formula  space group  case  method  remark  specific surface energy [J/m²]
Zr3N4  Pnma  (100) surface  DFT (r2SCAN)  -  1.59
BaCaMgMoO6  R3  (01-12) surface  DFT (r2SCAN)  -  1.09
KHf2S4  Pnma  (100) surface  DFT (r2SCAN)  -  0.40
PbPoO$_{3}$  P2$_{1}$/c, monoclinic  (010) slab  DFT (r2SCAN)  -  0.25
KPt4Cu  P-6m2  (10-10) surface  DFT (r2SCAN)  -  1.25
Ni$_{4}$B$_{3}$  C222$_{1}$, orthorhombic  (112) slab, without spin polarization  DFT (r2SCAN)  -  2.37
Ba2V2Te2O11  P21/m  (100) surface  DFT (r2SCAN)  -  0.52
TlPr$_{23}$As$_{8}$O$_{48}$  P1, triclinic  (111) slab  DFT (r2SCAN)  perhaps lowered by a distortion  0.78
MnFe$_{3}$Ga  P2$_{1}$/m, monoclinic  (100) slab  DFT (r2SCAN)  -  1.90
magnesium hafnate  R$\bar{3}$, rhombohedral  (0001) slab  DFT (r2SCAN)  -  1.07
BiSn$_{5}$Se$_{6}$  P2$_{1}$/m, monoclinic  (100) slab  rev-vdW-DF2  -  0.25
Fe$_{2}$Ga$_{3}$  P$\bar{3}$m1, trigonal  (11$\bar{2}$0) slab  DFT (r2SCAN)  -  1.35
Tl$_{2}$TiO$_{3}$  Pnma, orthorhombic  (102) slab  r2SCAN+rVV10  -  0.45
Cs2AuH2  P21/m  (211) surface  r2SCAN+rVV10  perhaps lowered by a distortion  0.22
Ca$_{2}$MgTe$_{3}$  C2/m, monoclinic  (131) slab  r2SCAN+rVV10  -  0.42
hexagonal zirconium ruthenium phosphide  -  (21$\bar{3}$1) slab  DFT (r2SCAN)  -  2.02
Hf$_{3}$Ti$_{3}$Os$_{8}$Sn$_{2}$  Pm$\bar{3}$m, cubic  (321) slab  r2SCAN+rVV10  -  3.12
RuC$_{53}$  F$\bar{4}$3m, cubic  (110) slab  DFT (r2SCAN)  -  3.90
lanthanum orthoniobate  Pbcn, orthorhombic  (010) slab  r2SCAN+rVV10  -  0.90
Ti$_{5}$B$_{6}$  Cmmm, orthorhombic  (010) slab  DFT (r2SCAN)  -  2.18
GaAl$_{3}$Te$_{6}$  P1, triclinic  (100) slab  r2SCAN+rVV10  may be polar  0.50
Mn2Fe7Si3  P21/m  (10-2) surface  DFT (r2SCAN)  -  1.91
Mg2TeSe  I-42d  (102) surface  r2SCAN+rVV10  -  0.54
MgTiTa2N4  P-3m1  (01-13) surface  DFT (r2SCAN)  -  2.20
CoAl$_{3}$O$_{6}$  P2, monoclinic  (10$\bar{1}$) slab, without spin polarization  DFT (r2SCAN)  -  1.97
TiNbMoN$_{3}$  R3c, rhombohedral  (11$\bar{2}$3) slab  DFT (r2SCAN)  -  2.47
La$_{4}$Cu$_{2}$Te$_{3}$  Cmc2$_{1}$, orthorhombic  (112) slab  DFT (r2SCAN)  -  0.81
LaPa$_{3}$C$_{4}$  P4/mmm, tetragonal  (001) slab  r2SCAN+rVV10  -  0.81
Ca2Pb2YInTe6  C2/m  (10-1) surface  DFT (r2SCAN)  -  0.28
Ba$_{4}$SbI$_{5}$  C2/m, monoclinic  (401) slab  DFT (r2SCAN)  may be polar  0.18
Ba$_{3}$ScRuAsO$_{4}$  P4/nmm, tetragonal  (001) slab  r2SCAN+rVV10  -  0.23
CaPd$_{4}$Al  P4/mmm, tetragonal  (100) slab  DFT (r2SCAN)  -  1.41